Computed values

We ran r2SCAN on r2SCAN+rVV10 geometries on a free-standing (-111) film of 6 cation layers cut from monoclinic (P21/c) Hf0.5Zr0.5O2 (Hf and Zr in alternate planes, bare, doped with 2 Sc for Hf and 1 O vacancy per 44 Å² cell, dopants in the outermost cation layer) (remark: not checked against measurements) and found that its Sc substitution energy, bixbyite-structure Sc2O3 consumed and monoclinic HfO2 produced is 0.058 eV per Sc and its change in the vacuum level difference across the slab relative to the undoped slab (surface closer to the dopants minus surface farther away) is -0.82 eV.